DFT results

Crystal, Symmetry, Method, Result
CrMnPtZn, F-43m, r²SCAN, perceptual lightness L* 73; CIELAB a* 1; color parameter b* 0.00; chroma (C*_ab) 1
trigonal Rb₂Gd₂TeS₃, "P3m1, trigonal", r2SCAN+rVV10, effective mass of conduction electrons within the a–b plane 0.66 mₑ; effective mass of electrons along the crystallographic c axis 0.82 mₑ